1. Si(100)-(2×1), with one H on each dimer atom, carrying the product of Mo(cht)(CO)3 → Mo(cht)(CO)2* + CO, reaction Mo(cht)(CO)2* + H2 → MoH(CO)2(cht·H)* (and then MoC9H10O2 leaves to the gas), 1.18 nm² cell: optB88-vdW//r²SCAN+rVV10 (remark: not checked against measurements) transition-state energy relative to the adsorbed state 1.09 eV, transition-state level, with the zero of energy at the separated reactants 1.01 eV, ΔE$_{rxn}$ (separated reactants → adsorbed products) 0.48 eV, ΔE, separated reactants → separated products 1.16 eV, energy of desorption of the volatile product 0.68 eV
2. hydroxylated wurtzite ZnO(0001), with 5.6 bridging OH per nm², reaction C3H9OSi* + H* → C3H10OSi at a full inhibitor layer of (dimethylamino)trimethylsilane (bound by SiMe3(NMe2) + H* → SiC3H9* + C2H7N; 2.8 per nm²), 1.44 nm² cell: transition-state theory on HSE06-D3(BJ)//r²SCAN+rVV10 (remark: r2SCAN+rVV10 missed its lab check on layers' densities and losses; the polar slab has an unscreened field; the saddle may be that of another motion) Arrhenius parameter E$_{a}$ for the forward rate constant at 250 °C 1.60 eV, log10 of the first-order rate constant of the forward reaction in s⁻¹ at 250 °C -2.2, base-10 logarithm of the reverse rate coefficient in s⁻¹ at 250 °C 9.0
3. amorphous HfO2 with 6.7 OH per nm², reaction O-H* + InMe3 → O-InMe2* + CH4 (InMe3 = trimethylindium) at a full inhibitor layer of butanethiol (bound by BuSH + OH* → C4H9S* + H2O; 3.3 per nm²), 1.19 nm² cell, gas at 10 Pa: transition-state theory on r²SCAN+rVV10 (remark: not checked against measurements; one patch of a glass that a learned potential made; with estimated vibrations) log10(net TOF / s⁻¹) at 150 °C, without competing reactions 2.0, log10(net TOF / s⁻¹) at 250 °C, without competing reactions 1.2, log10(net TOF / s⁻¹) at 350 °C, without competing reactions 0.7
4. bare WC(0001), W-terminated, reaction Ru(EtCp)2 → C14H17Ru* + H* (by C-H scission; Ru(EtCp)2 = bis(ethylcyclopentadienyl)ruthenium) at a full inhibitor layer of (dimethylamino)trimethylsilane (bound by SiMe3(NMe2) → SiC4H12N* + CH3*; 1.1 per nm²), 0.88 nm² cell: optB88-vdW//r²SCAN+rVV10 (remark: not checked against measurements; an unconfirmed saddle) transition-state level, with the zero of energy at the separated reactants -0.26 eV, inhibitor-induced shift in transition-state energy (inhibited minus uninhibited surface, each at its best site) 2.13 eV
5. clean W(110), reaction HfI4 → HfI4* (between the inhibitors) at a full inhibitor layer of bis(dimethylamino)dimethylsilane (bound by SiMe2(NMe2)2 → SiC4H12N* + C2H6N*; 1.3 per nm²), 1.48 nm² cell, gas at 10 Pa: transition-state theory on r²SCAN+rVV10 (remark: not checked against measurements; from a constrained structure, not a true saddle; the inhibitors move aside, over an unknown barrier; the top may be a constrained point on the way into the layer; with estimated vibrations) log10(net TOF / s⁻¹) at 250 °C, without competing reactions -6.2, log10(net TOF / s⁻¹) at 350 °C, without competing reactions -5.5
6. pristine (100) surface of TiN, reaction MoCl5 → MoCl4* + Cl* at a full inhibitor layer of methanesulfonic acid (bound by MeSO3H → CH3SO3* + ½ H2; 5.6 per nm²), 1.78 nm² cell, gas at 10 Pa: transition-state theory on rev-vdW-DF2//r²SCAN+rVV10 (remark: not checked against measurements; from a constrained structure, not a true saddle; the adsorbed precursor is ionized, so this holds only at about one per cell; the final products' energy is unknown; with estimated vibrations) log10(net TOF / s⁻¹) at 250 °C, without competing reactions -39.2, log10(net TOF / s⁻¹) at 400 °C, without competing reactions -30.9, log10(net TOF / s⁻¹) at 550 °C, without competing reactions -25.7
7. clean Mo(110), MoCl5 adsorbed on a full inhibitor layer of iodoethane (bound by EtI → C2H5* + I*; 2.6 per nm²), less one molecule per cell,, 1.54 nm² cell: optB88-vdW//r²SCAN+rVV10 (remark: not checked against measurements; the inhibitors move aside, over an unknown barrier) molecular adsorption energy (negative if bound) -4.62 eV
8. α-cristobalite SiO$_{2}$(101) surface with 4.9 NH$_{2}$ groups per nm², Mo(CO)6 adsorbed, 1.63 nm² cell: transition-state theory on HSE06-D3(BJ)//r²SCAN+rVV10 (remark: not checked against measurements; the slab has a lower form; the surface is metastable, as it has a lower form) Arrhenius E$_{des}$ for intact molecular desorption at 250 °C 0.45 eV, log10 of the molecular desorption rate constant in s⁻¹ at 150 °C 11.2, log10 of the molecular desorption rate constant in s⁻¹ at 250 °C 12.3, log10 of the molecular desorption rate constant in s⁻¹ at 350 °C 13.0
9. bare (010) surface plane of NiSi (Pnma indexing, shortest cell edge along b), reaction HfCp(NMe2)3 → Hf(NMe2)3* + C5H5* (with further changes of bonds; HfCp(NMe2)3 = (cyclopentadienyl)tris(dimethylamido)hafnium), 1.13 nm² cell: optB88-vdW//r²SCAN+rVV10 (remark: r2SCAN+rVV10 missed its lab check on barriers; a lower path may exist; crowded by its periodic images; other bonds change too; the slab has a lower form) transition-state energy relative to the adsorbed state 1.39 eV, transition-state level, with the zero of energy at the separated reactants -0.48 eV
10. clean Ru(0001), reaction Hf(MeCp)2Me2 → Hf(MeCp)Me2* + MeCp* (Hf(MeCp)2Me2 = dimethylbis(methylcyclopentadienyl)hafnium) at a full inhibitor layer of aniline (bound by aniline → C6H6N* + ½ H2; 1.9 per nm²), 1.57 nm² cell: rev-vdW-DF2//r²SCAN+rVV10 (remark: not checked against measurements; other bonds change too) ΔE$_{rxn}$ (separated reactants → adsorbed products) 0.14 eV
11. H-terminated 4H-SiC(0001) (one H per surface Si atom), reaction Si-H* + HfCp(NMe2)3 → Si-Hf(C5H5)(NMe2)2* + HNMe2 (HfCp(NMe2)3 = (cyclopentadienyl)tris(dimethylamido)hafnium), 0.98 nm² cell, gas at 10 Pa: transition-state theory on r²SCAN+rVV10 (remark: this method missed its lab check on sticking probabilities; from a constrained structure, not a true saddle; on the hexagonally stacked one of this polytype's two terraces; with estimated vibrations) log10(net TOF / s⁻¹) at 150 °C, without competing reactions -20.1, log10(net TOF / s⁻¹) at 250 °C, without competing reactions -17.1, log10(net TOF / s⁻¹) at 350 °C, without competing reactions -15.0, log10(net TOF / s⁻¹) at 450 °C, without competing reactions -13.5
12. amorphous WO$_{3}$ slab with a surface OH density of 4.1 per nm², modeling the native oxide on tungsten, bis(ethylcyclopentadienyl)ruthenium adsorbed on a full inhibitor layer of 3-hexyne (bound by hexyne + H* → C6H11*; 2.7 per nm²), less one molecule per cell,, 1.46 nm² cell: transition-state theory on optB88-vdW//r²SCAN+rVV10 (remark: not checked against measurements; one patch of a glass that a learned potential made; with estimated vibrations) Arrhenius E$_{des}$ for intact molecular desorption at 250 °C 1.13 eV, log10 of the molecular desorption rate constant in s⁻¹ at 150 °C 4.7, log10 of the molecular desorption rate constant in s⁻¹ at 250 °C 7.3, log10 of the molecular desorption rate constant in s⁻¹ at 350 °C 9.0
13. adsorbate-free amorphous Al$_{2}$O$_{3}$, reaction [C6H5N]H* + Ru(EtCp)2 → [C6H5N]Ru(EtCp)* + EtCpH (Ru(EtCp)2 = bis(ethylcyclopentadienyl)ruthenium) at a full inhibitor layer of aniline (bound by aniline → C6H6N* + H*; 2.7 per nm²), 1.11 nm² cell, gas at 10 Pa: transition-state theory on r²SCAN+rVV10 (remark: not checked against measurements; an unconfirmed saddle; one patch of a glass that a learned potential made; the separated products may be too high; with estimated vibrations) log10(net TOF / s⁻¹) at 150 °C, without competing reactions -32.5, log10(net TOF / s⁻¹) at 250 °C, without competing reactions -26.1, log10(net TOF / s⁻¹) at 350 °C, without competing reactions -22.0
14. bare Pt(111), reaction C4H7O* + H2O → butanal + OH* at a full inhibitor layer of butanal (bound by butanal → C4H7O* + ½ H2; 5.4 per nm²), 1.67 nm² cell, gas at 10 Pa: transition-state theory on optB88-vdW//r²SCAN+rVV10 (remark: r2SCAN+rVV10 missed its lab check on layers' densities and losses; other bonds change too; the loss may only thin the layer) log10(net TOF / s⁻¹) at 150 °C, without competing reactions -17.2, log10(net TOF / s⁻¹) at 250 °C, without competing reactions -13.8, log10(net TOF / s⁻¹) at 350 °C, without competing reactions -11.5, log10(net TOF / s⁻¹) at 450 °C, without competing reactions -9.8
15. β-Si$_{3}$N$_{4}$(0001) terminated with 6.0 Cl/nm² and 6.0 NH/nm², tricarbonyl(2,3-dimethylbutadiene)ruthenium adsorbed, 1.50 nm² cell, gas at 10 Pa: transition-state theory on HSE06-D3(BJ)//r²SCAN+rVV10 (remark: not checked against measurements) log₁₀ of the equilibrium fractional surface coverage of the undissociated molecule at 250 °C, reactions excluded -9.6
16. bare Cu(111), reaction Ru(tmm)(CO)3 → Ru(tmm)(CO)2* + CO* (Ru(tmm)(CO)3 = tricarbonyl(trimethylenemethane)ruthenium), 0.88 nm² cell, gas at 10 Pa: transition-state theory on rev-vdW-DF2//r²SCAN+rVV10 (remark: this method missed its lab check on sticking probabilities; a lower, reacted state exists; an approximate top, which may be no true saddle) Arrhenius activation energy for reaction from the adsorbed state (250 °C) 0.11 eV, decadic logarithm of the rate coefficient in s⁻¹ for reaction out of the adsorbed state at 250 °C 12.4, base-10 logarithm of the reverse rate coefficient in s⁻¹ at 250 °C 2.3, log10 of the one-way (forward) rate per site in s⁻¹ at 250 °C, with no reverse reaction -0.7
17. amorphous MoO3 with 4.1 OH per nm² (a model of molybdenum's native oxide), reaction Ru(tmm)(CO)3 → Ru(tmm)(CO)2* + CO (Ru(tmm)(CO)3 = tricarbonyl(trimethylenemethane)ruthenium) at a full inhibitor layer of butanethiol (bound by BuSH + OH* → C4H9S* + H2O; 4.1 per nm²), less one molecule per cell,, 1.46 nm² cell: optB88-vdW//r²SCAN+rVV10 (remark: not checked against measurements; one patch of a glass that a learned potential made) ΔE$_{rxn}$ (separated reactants → adsorbed products) 0.64 eV, ΔE, separated reactants → separated products 0.90 eV
18. clean Co(0001), reaction CoCp2 → Co(C5H5)* + C5H5* (CoCp2 = bis(cyclopentadienyl)cobalt) at a full inhibitor layer of butanethiol (bound by BuSH → C4H9S* + ½ H2; 6.1 per nm²), 1.47 nm² cell: r²SCAN+rVV10 (remark: not checked against measurements; a surface atom is drawn up, over an unknown barrier; from a constrained structure, not a true saddle) transition-state level, with the zero of energy at the separated reactants 3.94 eV, transition-state energy relative to the adsorbed state 4.29 eV, inhibitor-induced shift in transition-state energy (inhibited minus uninhibited surface, each at its best site) 5.13 eV
19. amorphous Ta2O5 with 4.7 OH per nm², carrying the product of O-H* + Ru(acac)2(CO)2 → O-Ru(acac)(CO)2* + Hacac, reaction Ru(acac)(CO)2* + H2 → RuH(CO)2* + Hacac, 1.27 nm² cell, gas at 10 Pa: transition-state theory on optB88-vdW//r²SCAN+rVV10 (remark: not checked against measurements; a lower path may exist; one patch of a glass that a learned potential made; the precursor's own reaction is doubtful; the reference surface relaxed to a lower form; the slab has a lower form) log10(net TOF / s⁻¹) at 150 °C, without competing reactions -16.6, log10(net TOF / s⁻¹) at 250 °C, without competing reactions -12.8, log10(net TOF / s⁻¹) at 350 °C, without competing reactions -10.2, log10(net TOF / s⁻¹) at 450 °C, without competing reactions -8.4
20. a-InGaZnO$_{4}$ (6.9 OH/nm²), (1-ethyl-1,4-cyclohexadiene)(ethylbenzene)ruthenium adsorbed, 1.16 nm² cell: transition-state theory on rev-vdW-DF2//r²SCAN+rVV10 (remark: not checked against measurements; crowded by its periodic images; one patch of a glass that a learned potential made; the slab has a lower form) Arrhenius E$_{des}$ for intact molecular desorption at 250 °C 0.91 eV, log10 of the molecular desorption rate constant in s⁻¹ at 150 °C 7.6, log10 of the molecular desorption rate constant in s⁻¹ at 250 °C 9.7, log10 of the molecular desorption rate constant in s⁻¹ at 350 °C 11.1, log10 of the molecular desorption rate constant in s⁻¹ at 450 °C 12.1
21. uncovered cubic TaN(100) in a distorted form, reaction Hf(NMe2)4 → C8H23HfN4* + H* (by C-H scission, on the surface's metal atoms; Hf(NMe2)4 = tetrakis(dimethylamido)hafnium) at a full inhibitor layer of aniline (bound by aniline → C6H6N* + ½ H2; 3.9 per nm²), less one molecule per cell,, 1.54 nm² cell: optB88-vdW//r²SCAN+rVV10 (remark: not checked against measurements; from a constrained structure, not a true saddle; its electronic state is in doubt; the ideal slab's distortion is peculiar to this cell) transition-state level, with the zero of energy at the separated reactants 0.02 eV, transition-state energy relative to the adsorbed state 1.27 eV, inhibitor-induced shift in transition-state energy (inhibited minus uninhibited surface, each at its best site) 2.97 eV
22. H-terminated Si$_{0.5}$Ge$_{0.5}$(100)-(2×1) (one H per dimer atom), reaction MoF6 → MoF5* + F* (opening one of the surface's Si-Ge bonds), 1.22 nm² cell, gas at 10 Pa: transition-state theory on optB88-vdW//r²SCAN+rVV10 (remark: r2SCAN+rVV10 missed its lab check on sticking probabilities; a spin crossing wasn't calculated; an electron probably moves on adsorption; from a constrained structure, not a true saddle; its electronic state is in doubt; one random arrangement of the alloy; the path was followed in a higher electronic state; the product can fall back, so it assumes a further step that takes 1 s; with estimated vibrations) log10(net TOF / s⁻¹) at 150 °C, without competing reactions -5.7, log10(net TOF / s⁻¹) at 250 °C, without competing reactions -7.1, log10(net TOF / s⁻¹) at 350 °C, without competing reactions -8.0, log10(net TOF / s⁻¹) at 450 °C, without competing reactions -8.7
23. bare NiSi(010), in the setting Pnma, whose b is the shortest axis versus amorphous SiO2 with 4.1 OH per nm², initial uptake of Mo(CO)6 with no inhibitor, precursor at 10 Pa: transition-state theory on r²SCAN+rVV10 (no better than guessing on published processes) (remark: this method missed its lab check on sticking probabilities; first steps on ideal surfaces, not a film's selectivity; one patch of a glass that a learned potential made; the limits are for a further step that takes 1 s or no time; the slab has a lower form; this approach missed its lab check on selectivity) lower bound of log10 of the NiSi(010)-to-SiO$_{2}$ uptake-rate ratio at 150 °C 7.9, upper limit of the common logarithm of the ratio of the uptake rate on the (010) surface of NiSi to that on SiO$_{2}$ at 150 °C 9.9
24. hydroxylated monoclinic ZrO$_{2}$(-111) facet bearing 4.5 bridging OH groups per square nanometer, (benzene)(1,3-cyclohexadiene)ruthenium adsorbed, 1.33 nm² cell, gas at 10 Pa: transition-state theory on HSE06-D3(BJ)//r²SCAN+rVV10 (remark: not checked against measurements) log₁₀ of the equilibrium fractional surface coverage of the undissociated molecule at 250 °C, reactions excluded -3.5